Computed values

We ran r²SCAN+rVV10 on an α-In2Se3 monolayer (at -4% biaxial strain, uniform polarization reversal at fixed lattice, starting with the fourfold metal below and sixfold above, s is the path length over all atoms) (remark: not checked against measurements) and found that its vacuum-to-vacuum electrostatic potential step (top minus bottom, s = 5.47 Å) is 1.41 V.
When gaseous HfCp2Me2⁺ (doublet, cation of: bis(cyclopentadienyl)dimethylhafnium) is calculated with ωB97X-D3(BJ), the highest Hirshfeld spin population on one cyclopentadienyl ligand is 0.03, the min. Hirshfeld spin on one Me ligand is 0.00 and the max. Hirshfeld spin population per Me ligand is 0.81.
We ran r²SCAN+rVV10 on the (10-10)-plane 180° domain wall of wz-Al0.583In0.417N (IDB* boundary (zigzag), random-alloy model with 216 sites, one configuration only) (remark: not checked against measurements) and found that its σ_DW is 258 mJ/m².
We ran PBEsol on P42/nmc tetragonal HfO2 containing 12.5% yttrium and 12.5% niobium on the metal sites (0 GPa, Hf24Y4Nb4O64 quasirandom supercell, single configuration) (remark: the same calculation in r2SCAN+rVV10 missed its lab check; the tetragonal cell is distorted, and is tetragonal only on average) and found that its direction-averaged clamped-strain static permittivity is 40.1, its minimum principal static dielectric constant (clamped, constant strain) is 23.6, its intermediate principal clamped static permittivity ε^S is 43.5 and its largest principal static relative permittivity ε^S is 53.2.
When hexagonal rhenium diboride (space group P63/mmc) is calculated with PBEsol (remark: not checked against measurements), the ρλ along the a axis at constant λ is 17.2 ×10⁻¹⁶ Ω m², the resistivity–mean free path product for transport along c, constant-λ approximation is 6.18 ×10⁻¹⁶ Ω m² and the ρλ averaged over directions at constant λ is 10.8 ×10⁻¹⁶ Ω m².
When (cyclopentadienyl)tris(dimethylamido)hafnium adsorbed on a full inhibitor layer of 3-hexyne (bound by hexyne → C6H9* + ½ H2; 3.2 per nm²) on clean Ru(0001) surface (1.57 nm² periodic slab, gas held at 10 Pa) is calculated with transition-state theory on optB88-vdW//r²SCAN+rVV10 (remark: not checked against measurements; with estimated vibrations), the log10 of the fractional coverage of physisorbed or chemisorbed intact molecules in equilibrium with the gas at 250 °C, not counting reactions is -6.1.
When a parallel bilayer of ZrSe2 on GaSe sliding from AbbA BcA to AbbA CaB stacking (sites lettered from the bottom, anions in capitals, strained to a common lattice) is calculated with LDA (remark: not checked against measurements), the peak interlayer shear stress (out of AbbA BcA stacking) is 451 MPa.
When the aqueous equilibrium [Sn(H2O)5]²⁺ + C3H3N2⁻ ⇌ [Sn(C3H4N2)(OH)(H2O)]⁺ + 3 H2O (ligand, in any protonation state: imidazole) is calculated with r²SCAN-D4/SMD//B3LYP-D4 with no outer waters (remark: the same calculation in ωB97M-V/SMD missed its lab check; the method's mean absolute error on like measurements is 8.8 log units), the binding constant expressed as log10 K at 25 °C is 23.0.
We ran r²SCAN + a Boltzmann size-effect model on Pt5AgSi (space group P4/mmm) ((001) surface orientation, [100] transport direction, no grain boundaries, purely diffuse surface scattering) (remark: not checked against measurements; its bulk resistivity comes from a calculation that missed its lab check) and found that its resistivity at 295 K for a film thickness of 5 nm is 19.3 micro-ohm cm, its resistivity at 295 K for a film thickness of 10 nm is 16.0 micro-ohm cm and its resistivity at 295 K for a film thickness of 20 nm is 14.1 micro-ohm cm.
When the surface reaction SiH3SiH_ads → SiH3_ads + SiH_ads on TaSi2(10-12), Si termination is calculated with rev-vdW-DF2, the length of the breaking Si-Si bond at the TS is 3.70 Å, the modulus of the imaginary harmonic frequency of the transition structure on a rigid slab is 107 1/cm, the net atomic Bader charges summed over the adsorbate in the transition state is -0.28 e and the change in forward activation energy on including zero-point energy is 0.03 eV.
When the wet-etch step in which aqueous HF breaks the Ge-O bond of GeH(GeH3)2-OH (a cluster representing germanium) (adduct-free direct alternative to the lowest reaction path identified, at 1 M etchant with 3 more explicit waters) is calculated with ωB97M-V/SMD//B3LYP-D4 (remark: this method missed its lab check), the maximum Gibbs energy rise from the reactants or any minimum to a later transition state at 25 °C is 67.6 kJ/mol.
We ran r²SCAN+rVV10 on rescaled rev-vdW-DF2 geometries on Si_Ni in NiSi(111) (Ni/Si termination, site depth 0.3 Å) (unit cell with b < a < c) (remark: the same calculation in rev-vdW-DF2 missed its lab check on pure metals) and found that its energy to replace one nickel atom with silicon, using solid silicon and ferromagnetic solid nickel as reservoirs is 1.25 eV and its impurity segregation energy, E(this site) − E(same site type 4.0 Å deep) is -1.27 eV.
We ran r²SCAN+rVV10 on orthorhombic antipolar HfO2 (space group No. 61, Pbca) containing lead on 9.38% of its cation sites and charge-balancing oxygen vacancies on 4.69% of its O sites (0 GPa, Hf29Pb3O61 quasirandom supercell, single configuration) and found that its V per cation is 33.86 Å3.
We ran r²SCAN+rVV10 on a C atom (bonded to H, O and C, and to 2 Mo of the surface) of intact adsorbed MeCHO on bare Mo(110) (coverage 0.89 per nm²) and found that its C-H bond distance is 1.16 Å, its C-O bond distance is 1.43 Å, its carbon–carbon bond length is 1.52 Å, its d_min(C_ads–Mo_surf) is 2.32 Å, its d_max(C–Mo_surf) is 2.47 Å and its height above the topmost non-hydrogen atom of the adsorbate-free surface is 1.8 Å.
We ran ωB97M(2)//PBE0-D3(BJ) on the gas-phase reaction Si(OH)(OtBu)3 + NH3 → Si(NH2)(OH)(OtBu)2 + tBuOH (remark: not checked against measurements) and found that its enthalpy change of the reaction at 298 K is 53.8 kJ/mol.
We ran transition-state theory on r²SCAN+rVV10 on the reaction Hf-O + H2O → Hf-OH + H-O of one molecule with one Hf-O bond in Hf2Si2O5N2 with an amorphous structure (one typical 2.36 Å Hf–O bond, bonded neighbours: 6 O and 1 N for the target Hf, 3 Hf for the outgoing O, whose back-bonds lie at 91° and 124° to the bond) (remark: not checked against measurements; a learned potential made the glass; other bonds change too; may be several orders of magnitude too high; the search is unsure in glasses with a metal; no tunnelling or back reaction) and found that its common logarithm of the rate constant in s⁻¹ at T = 25 °C, given a molecule neighboring the bond is -6.7 and its log₁₀ k_eff (effective rate per bond in s⁻¹, equilibrium with 1 bar gas, 25 °C) is -10.7.